Computed values

r2SCAN+rVV10 run on CuHg2InS4 (copper mercury indium sulfide) (No. 31), (210) surface plane finished: γ_surf = 0.5 J/m^2
r2SCAN run on KCu4S3 (potassium copper sulfide) (No. 123), (101) surface plane finished: γ_surf = 0.4 J/m^2
r2SCAN run on Lu17Al6OsO36 (P1), (001) surface (remark: may be polar) finished: γ_surf = 1.6 J/m^2
r2SCAN run on CaCo3Si2 (calcium cobalt silicide) (No. 74), (010) surface plane finished: γ_surf = 1.9 J/m^2
r2SCAN+rVV10 run on Ag8Cd4Ge3NbTe12Se4 (Cm), (11-2) surface finished: γ_surf = 0.4 J/m^2
r2SCAN run on HfTa11Si24 (C2), (130) surface finished: γ_surf = 2.3 J/m^2
r2SCAN+rVV10 run on BaNd2S4 (barium neodymium sulfide) (No. 62), (302) surface plane finished: γ_surf = 0.8 J/m^2
r2SCAN run on CoIr (I41/amd), (112) surface finished: γ_surf = 2.2 J/m^2
r2SCAN run on C40 vanadium disilicide(11-21) finished: γ_surf = 2.0 J/m^2
r2SCAN+rVV10 run on spinel CdIn2Se4 (Fd-3m), (311) surface finished: γ_surf = 0.6 J/m^2
r2SCAN run on trivanadium silicide(101) (No. 86) finished: γ_surf = 2.4 J/m^2
r2SCAN+rVV10 run on Se2TeY2(010) (No. 71) finished: γ_surf = 0.5 J/m^2
r2SCAN run on AlTa11N12 (aluminum tantalum nitride) (No. 155), (10-11) surface plane finished: γ_surf = 2.8 J/m^2
r2SCAN+rVV10 run on chalcopyrite CuGaTe2 (I-42d), (102) surface finished: γ_surf = 0.5 J/m^2
r2SCAN run on AuLa2OP2(20-3) (No. 12) finished: γ_surf = 0.7 J/m^2
r2SCAN run on Sr3Ga3N5 (P-1), (21-2) surface finished: γ_surf = 1.0 J/m^2
r2SCAN+U run on MgNi4O8 (Imm2), (103) surface (remark: may be polar) finished: γ_surf = 1.0 J/m^2
r2SCAN run on Pt3Ge (C2/m), (110) surface finished: γ_surf = 1.3 J/m^2
r2SCAN+rVV10 run on BiInO2 (P63/mmc), (21-30) surface finished: γ_surf = 1.0 J/m^2
r2SCAN run on intermetallic TiMoIr6(331) (No. 225) finished: γ_surf = 3.1 J/m^2
r2SCAN run on intermetallic ScPd5(10-13) (No. 191) (remark: perhaps lowered by a distortion) finished: γ_surf = 0.9 J/m^2
r2SCAN+rVV10 run on MgZn4Te5 (P3m1), (11-20) surface finished: γ_surf = 0.4 J/m^2
r2SCAN run on aluminum sulfide(130) (No. 9) finished: γ_surf = 0.6 J/m^2
r2SCAN run on intermetallic Nb12InSn3(212) (No. 47) finished: γ_surf = 1.9 J/m^2
r2SCAN run on ordered W0.875Mo0.125(321) (No. 229) finished: γ_surf = 3.7 J/m^2
r2SCAN run on intermetallic Fe3Ir(110) (No. 225) finished: γ_surf = 2.5 J/m^2
r2SCAN+rVV10 run on BeZnSi2As4 (I-4), (100) surface finished: γ_surf = 1.1 J/m^2
r2SCAN run on Ni8ZnSi2 (nickel zinc silicide) (No. 12), (112) surface plane, ISPIN = 1 finished: γ_surf = 1.9 J/m^2
r2SCAN run on Li8NbO6 (lithium niobium oxide) (No. 2), (001) surface plane finished: γ_surf = 0.5 J/m^2
r2SCAN run on glaserite-type K3O8ScV2(01-12) finished: γ_surf = 0.5 J/m^2
r2SCAN+rVV10 run on C54 TiGe2 (Fddd), (001) surface finished: γ_surf = 1.9 J/m^2
r2SCAN run on Ag8AsNb4O24Ta3(101) (No. 139) (remark: perhaps lowered by a distortion) finished: γ_surf = 1.0 J/m^2